crystal	system	theory	remark	base-10 logarithm of the dilute-gas permeability P in mol/(m s Pa) at 25 °C, median across 5 cells	base-10 logarithm of the dilute-gas permeability P in mol/(m s Pa) at 200 °C, median across 5 cells	base-10 logarithm of the dilute-gas permeability P in mol/(m s Pa) at 400 °C, median across 5 cells	base-10 logarithm of the dilute-gas permeability P in mol/(m s Pa) at 900 °C, median across 5 cells
normal-density amorphous SiO₂ generated by bond switching	one Ne atom	transition-state theory on r²SCAN on r²SCAN+rVV10 geometries	the same calculation in r2SCAN+rVV10 missed its lab check on average over such films; the glass is a bond-switching model; uncertain by an order of magnitude or more; this model of silica is too open, and so too permeable; in some cells the top is approximate, as no saddle converged	-17.7	-16.2	-15.5	-14.6